Computed values

formula  case  theory  result
an isolated pair of neutral N and Hf atoms  lowest electronic state found  scalar-relativistic r2SCAN  highest occupied orbital energy (0.2 Å apart) -5.75 eV; highest occupied orbital energy (0.25 Å apart) -5.96 eV; highest occupied orbital energy (0.3 Å apart) -5.05 eV; highest occupied orbital energy (0.35 Å apart) -3.81 eV; highest occupied orbital energy (0.4 Å apart) -2.84 eV; highest occupied orbital energy (0.45 Å apart) -3.60 eV
He + Sc system (two neutral atoms in free space)  lowest-energy electronic state found  scalar-relativistic r2SCAN  highest occupied orbital energy (0.05 Å apart) -3.31 eV; highest occupied orbital energy (0.07 Å apart) -3.65 eV; highest occupied orbital energy (0.1 Å apart) -3.52 eV; highest occupied orbital energy (0.125 Å apart) -3.28 eV; highest occupied orbital energy (0.15 Å apart) -3.39 eV; highest occupied orbital energy (0.2 Å apart) -3.34 eV
B + Hg system (two neutral atoms in free space)  lowest-energy electronic state found  scalar-relativistic r2SCAN  highest occupied orbital energy (0.2 Å apart) -5.67 eV; highest occupied orbital energy (0.25 Å apart) -5.60 eV; highest occupied orbital energy (0.3 Å apart) -5.30 eV; highest occupied orbital energy (0.35 Å apart) -5.00 eV; highest occupied orbital energy (0.4 Å apart) -4.85 eV; highest occupied orbital energy (0.45 Å apart) -4.79 eV
Be + Si system (two neutral atoms in free space)  lowest-energy electronic state found  scalar-relativistic r2SCAN  highest occupied orbital energy (0.6 Å apart) -6.61 eV; highest occupied orbital energy (0.7 Å apart) -6.65 eV; highest occupied orbital energy (0.8 Å apart) -6.56 eV; highest occupied orbital energy (0.9 Å apart) -6.35 eV; highest occupied orbital energy (1 Å apart) -6.06 eV; highest occupied orbital energy (1.1 Å apart) -5.75 eV
B + V system (two neutral atoms in free space)  lowest-energy electronic state found  scalar-relativistic r2SCAN  highest occupied orbital energy (1.4 Å apart) -3.76 eV; highest occupied orbital energy (1.5 Å apart) -3.83 eV; highest occupied orbital energy (1.6 Å apart) -3.70 eV
F + Sc system (two neutral atoms in free space)  lowest-energy electronic state found  scalar-relativistic r2SCAN  highest occupied orbital energy (0.125 Å apart) -4.40 eV; highest occupied orbital energy (0.15 Å apart) -4.64 eV; highest occupied orbital energy (0.2 Å apart) -4.89 eV; highest occupied orbital energy (0.25 Å apart) -5.03 eV; highest occupied orbital energy (0.3 Å apart) -4.15 eV; highest occupied orbital energy (0.35 Å apart) -2.47 eV
Br + Ag system (two neutral atoms in free space)  lowest-energy electronic state found  scalar-relativistic r2SCAN  highest occupied orbital energy (0.3 Å apart) -1.72 eV; highest occupied orbital energy (0.35 Å apart) -2.33 eV; highest occupied orbital energy (0.4 Å apart) -1.97 eV; highest occupied orbital energy (0.45 Å apart) -2.82 eV; highest occupied orbital energy (0.5 Å apart) -2.86 eV; highest occupied orbital energy (0.6 Å apart) -3.03 eV
Ne + Zr system (two neutral atoms in free space)  lowest-energy electronic state found  scalar-relativistic r2SCAN  highest occupied orbital energy (1.8 Å apart) -3.43 eV; highest occupied orbital energy (2 Å apart) -2.71 eV; highest occupied orbital energy (2.2 Å apart) -2.90 eV; highest occupied orbital energy (2.4 Å apart) -3.02 eV; highest occupied orbital energy (2.6 Å apart) -3.10 eV; highest occupied orbital energy (2.8 Å apart) -3.14 eV
He + Kr system (two neutral atoms in free space)  lowest-energy electronic state found  scalar-relativistic r2SCAN  highest occupied orbital energy (2.2 Å apart) -9.20 eV; highest occupied orbital energy (2.4 Å apart) -9.40 eV; highest occupied orbital energy (2.6 Å apart) -9.52 eV; highest occupied orbital energy (2.8 Å apart) -9.58 eV; highest occupied orbital energy (3 Å apart) -9.61 eV
C + Na system (two neutral atoms in free space)  lowest-energy electronic state found  scalar-relativistic r2SCAN  highest occupied orbital energy (1.3 Å apart) -3.16 eV; highest occupied orbital energy (1.4 Å apart) -3.48 eV; highest occupied orbital energy (1.5 Å apart) -3.59 eV; highest occupied orbital energy (1.6 Å apart) -3.75 eV; highest occupied orbital energy (1.8 Å apart) -4.02 eV; highest occupied orbital energy (2 Å apart) -3.97 eV
Mg + Ga system (two neutral atoms in free space)  lowest-energy electronic state found  scalar-relativistic r2SCAN  highest occupied orbital energy (1.8 Å apart) -4.34 eV; highest occupied orbital energy (2 Å apart) -4.18 eV; highest occupied orbital energy (2.2 Å apart) -3.90 eV; highest occupied orbital energy (2.4 Å apart) -3.69 eV; highest occupied orbital energy (2.6 Å apart) -3.52 eV
Y + Au system (two neutral atoms in free space)  lowest-energy electronic state found  scalar-relativistic r2SCAN  highest occupied orbital energy (0.8 Å apart) -3.91 eV; highest occupied orbital energy (0.9 Å apart) -3.71 eV; highest occupied orbital energy (1 Å apart) -3.66 eV; highest occupied orbital energy (1.1 Å apart) -3.62 eV; highest occupied orbital energy (1.2 Å apart) -3.55 eV; highest occupied orbital energy (1.3 Å apart) -3.44 eV
Br + Nb system (two neutral atoms in free space)  lowest-energy electronic state found  scalar-relativistic r2SCAN  highest occupied orbital energy (2.2 Å apart) -4.01 eV
an isolated pair of neutral Kr and W atoms  lowest electronic state found  scalar-relativistic r2SCAN  highest occupied orbital energy (0.35 Å apart) -3.61 eV; highest occupied orbital energy (0.4 Å apart) -4.16 eV; highest occupied orbital energy (0.45 Å apart) -4.06 eV; highest occupied orbital energy (0.5 Å apart) -4.73 eV; highest occupied orbital energy (0.6 Å apart) -4.56 eV; highest occupied orbital energy (0.7 Å apart) -4.54 eV
Ca + Os system (two neutral atoms in free space)  lowest-energy electronic state found  scalar-relativistic r2SCAN  highest occupied orbital energy (2.2 Å apart) -2.90 eV
Tc + Te system (two neutral atoms in free space)  lowest-energy electronic state found  scalar-relativistic r2SCAN  highest occupied orbital energy (0.8 Å apart) -3.43 eV; highest occupied orbital energy (0.9 Å apart) -4.49 eV; highest occupied orbital energy (1 Å apart) -4.98 eV; highest occupied orbital energy (1.1 Å apart) -4.88 eV; highest occupied orbital energy (1.2 Å apart) -4.49 eV; highest occupied orbital energy (1.3 Å apart) -3.81 eV
O + Cs system (two neutral atoms in free space)  lowest-energy electronic state found  scalar-relativistic r2SCAN  highest occupied orbital energy (0.5 Å apart) -2.76 eV; highest occupied orbital energy (0.6 Å apart) -3.31 eV; highest occupied orbital energy (0.7 Å apart) -3.05 eV; highest occupied orbital energy (0.8 Å apart) -2.75 eV; highest occupied orbital energy (0.9 Å apart) -2.56 eV; highest occupied orbital energy (1 Å apart) -2.51 eV
S + Ba system (two neutral atoms in free space)  lowest-energy electronic state found  scalar-relativistic r2SCAN  highest occupied orbital energy (0.6 Å apart) -3.94 eV; highest occupied orbital energy (0.7 Å apart) -4.09 eV; highest occupied orbital energy (0.8 Å apart) -3.60 eV; highest occupied orbital energy (0.9 Å apart) -4.15 eV; highest occupied orbital energy (1 Å apart) -3.24 eV; highest occupied orbital energy (1.1 Å apart) -2.22 eV
Zn + Ba system (two neutral atoms in free space)  lowest-energy electronic state found  scalar-relativistic r2SCAN  highest occupied orbital energy (2.2 Å apart) -2.52 eV; highest occupied orbital energy (2.4 Å apart) -2.34 eV; highest occupied orbital energy (2.6 Å apart) -2.91 eV; highest occupied orbital energy (2.8 Å apart) -2.90 eV; highest occupied orbital energy (3 Å apart) -2.75 eV; highest occupied orbital energy (3.25 Å apart) -2.59 eV
O + Rh system (two neutral atoms in free space)  lowest-energy electronic state found  scalar-relativistic r2SCAN  highest occupied orbital energy (0.15 Å apart) -5.86 eV; highest occupied orbital energy (0.2 Å apart) -5.00 eV; highest occupied orbital energy (0.25 Å apart) -5.01 eV; highest occupied orbital energy (0.3 Å apart) -5.13 eV; highest occupied orbital energy (0.35 Å apart) -5.18 eV; highest occupied orbital energy (0.4 Å apart) -5.20 eV
Cu + Ge system (two neutral atoms in free space)  lowest-energy electronic state found  scalar-relativistic r2SCAN  highest occupied orbital energy (0.6 Å apart) -5.10 eV; highest occupied orbital energy (0.7 Å apart) -6.87 eV; highest occupied orbital energy (0.8 Å apart) -6.95 eV; highest occupied orbital energy (0.9 Å apart) -5.18 eV; highest occupied orbital energy (1 Å apart) -5.37 eV; highest occupied orbital energy (1.1 Å apart) -5.64 eV
P + Ir system (two neutral atoms in free space)  lowest-energy electronic state found  scalar-relativistic r2SCAN  highest occupied orbital energy (2 Å apart) -5.11 eV
an isolated pair of neutral C and K atoms  lowest electronic state found  scalar-relativistic r2SCAN  highest occupied orbital energy (0.1 Å apart) -3.36 eV; highest occupied orbital energy (0.125 Å apart) -3.45 eV; highest occupied orbital energy (0.15 Å apart) -3.59 eV; highest occupied orbital energy (0.2 Å apart) -3.78 eV; highest occupied orbital energy (0.25 Å apart) -3.81 eV; highest occupied orbital energy (0.3 Å apart) -3.77 eV
Na + Ru system (two neutral atoms in free space)  lowest-energy electronic state found  scalar-relativistic r2SCAN  highest occupied orbital energy (1.1 Å apart) -3.82 eV; highest occupied orbital energy (1.2 Å apart) -3.98 eV; highest occupied orbital energy (1.3 Å apart) -4.24 eV; highest occupied orbital energy (1.4 Å apart) -4.07 eV; highest occupied orbital energy (1.5 Å apart) -3.84 eV; highest occupied orbital energy (1.6 Å apart) -3.60 eV